Simulation summary

compound  system  method  remark  result
added helium atom in amorphous Ti35Si22N43  in one cell, at the highest saddle of the easiest endless path, with nearby atoms N 1.99, Ti 1.99, N 2.03, Ti 2.30, Ti 2.43 Å away, without zero-point energy  DFT (r2SCAN)  not checked against measurements; for H in metallic glasses such barriers are mostly above the measured ones; a learned potential made the glass  E_a,perm per atom (He gas reference) 2.80 eV
added nitrogen atom in amorphous Al60Ti40  in one cell, at the highest saddle of the easiest endless path, with nearby atoms Al 1.86, Al 1.92, Ti 1.97, Ti 2.00, Ti 2.49 Å away, without zero-point energy  DFT (r2SCAN)  not checked against measurements; for H in metallic glasses such barriers are mostly above the measured ones; a learned potential made the glass  activation energy for permeation per atom relative to N2 gas -0.91 eV; energy barrier to diffusion E_diff 2.16 eV
added chlorine atom in amorphous Ta75Si25  in one cell, at the highest saddle of the easiest endless path, with nearby atoms Ta 2.31, Si 2.52, Ta 2.54, Ta 2.68, Ta 2.71 Å away, without zero-point energy  RPBE on rescaled r²SCAN geometries  not checked against measurements; for H in metallic glasses such barriers are mostly above the measured ones; a learned potential made the glass  activation energy for permeation per atom relative to Cl2 gas 3.46 eV
an extra S atom in amorphous Ta2N  in one cell, at the highest saddle of the easiest endless path, with nearby atoms Ta 2.23, Ta 2.26, Ta 2.30, Ta 2.53, Ta 2.68 Å away, without zero-point energy  RPBE on rescaled r²SCAN geometries  not checked against measurements; for H in metallic glasses such barriers are mostly above the measured ones; a learned potential made the glass  E_a,perm (per atom, vs. triplet S2 gas) 1.58 eV
added oxygen atom in amorphous Cu50Ta50  single periodic cell, highest barrier point of the easiest cell-spanning diffusion path, surrounded by Cu at 1.93 Å and three Ta at 2.01, 2.06, 2.36 Å, static energies without ZPE  PBEsol on rescaled r²SCAN geometries  not checked against measurements; for H in metallic glasses such barriers are mostly above the measured ones; a learned potential made the glass  E_a,perm (per atom, vs. triplet O2 gas) -2.07 eV; energy barrier to diffusion E_diff 2.00 eV
added nitrogen atom in amorphous W36Si14N50  single amorphous cell, rate-limiting saddle of the minimum-barrier percolation path, nearby W at 1.86, 1.99, 2.10 and 2.23 Å, without ZPE correction  PBEsol on rescaled r²SCAN geometries  not checked against measurements; one hop may have a higher saddle; exchange with the host's own atoms wasn't searched, and may be easier; for H in metallic glasses such barriers are mostly above the measured ones; a learned potential made the glass  activation energy for permeation per atom relative to N2 gas 1.32 eV; energy barrier to diffusion E_diff 2.70 eV
added helium atom in amorphous MoN  in one cell, at the highest saddle of the easiest endless path, with nearby atoms Mo 1.77, N 1.93, Mo 2.24 Å away, without zero-point energy  RPBE on rescaled r²SCAN geometries  not checked against measurements; for H in metallic glasses such barriers are mostly above the measured ones; a learned potential made the glass  E_a,perm per atom (He gas reference) 4.13 eV; energy barrier to diffusion E_diff 2.80 eV
added sulfur atom in amorphous W2N  in one cell, at the highest saddle of the easiest endless path, with nearby atoms W 2.29, W 2.35, W 2.38, W 2.40, W 2.40, N 2.48, N 2.59 Å away, without zero-point energy  DFT (r2SCAN)  not checked against measurements; the glass itself settled at a saddle, which makes this unsure; a cell of the glass isn't fully settled; the settled glass's own saddles weren't calculated, which makes the barrier unsure; for H in metallic glasses such barriers are mostly above the measured ones; a learned potential made the glass  E_a,perm (per atom, vs. triplet S2 gas) 2.62 eV